First-principles data

Formula	System	Method	Remark	log10(R_W(110)/R_SiO2) for uptake at 150 °C	log10(R_W(110)/R_SiO2) for uptake at 250 °C
clean (110) surface of tungsten in comparison with amorphous SiO2 bearing 4.1 OH per square nanometer	initial uptake of tetraisopropoxohafnium after the inhibitor acetic acid (100 Pa; a full layer wherever it stays), partial pressure of the precursor: 10 Pa	transition-state theory on r2SCAN+rVV10 (no better than guessing on published processes)	this method missed its lab check on sticking probabilities; first steps on ideal surfaces, not a film's selectivity; one patch of a glass that a learned potential made; the slab has a lower form; this approach missed its lab check on selectivity; uptake on SiO2 is rough; uptake on W(110) is rough	-48.0	-39.2